Compound & Case & Method & Remark & E$_{bind}$ (E$_F$ at Si VBM, relative to interstitial F at 8.0 Å depth in Si, positive = bound) [eV] & F binding energy referenced to an interstitial site 8.0 Å inside the Si (Fermi level at the center of the Si bandgap, positive if favorable) [eV] & Energy gained on trapping F from an interstitial site 8.0 Å deep in the Si with E$_F$ at the bottom of the Si conduction band [eV] \\
\hline
Si dangling bond (Si_3≡Si•) with added F near the HfSiO$_4$/Si(001) interface & 0.6 Å deep in Si, interface 2, bottom Si(001)/HfSiO$_4$ interface & DFT-HSE06 & one site in one model; the site was built around H, so may be tight; a lower structure may be missing; not checked against measurements & 2.40 & 3.05 & 2.76 \\